Simulation summary

Within LAK on r2SCAN geometries, an H atom (neighbours Ga at 1.59 Å (which has 3 O), In at 2.25 Å (4 O); nearest O at 2.66 and 2.77 Å) at an O vacancy holding one H (charge 0; as H on metal; the missing O was bonded to 2 In and 1 Ga; nearest metals Ga at 1.6 Å, In at 2.3 Å, In at 3.2 Å, Ga at 3.3 Å and In at 3.6 Å) in InGaZnO4 in a low-density amorphous state at 4.75 g/cm³ (remark: not checked against measurements; a learned potential made the glass; this form is never the stable one in HSE06) is found to have an isotropic hyperfine constant A_iso of ¹H of 6.6 MHz, a principal hyperfine parameter A_ii of ¹H (smallest in magnitude) of 5.3 MHz, an intermediate-magnitude principal value of the ¹H hyperfine tensor of 6.1 MHz and a principal ¹H hyperfine coupling constant of greatest magnitude of 8.4 MHz.